RbAgFeF6 (Pnma); r2SCAN+U; calculated E_g^dir 0.86 eV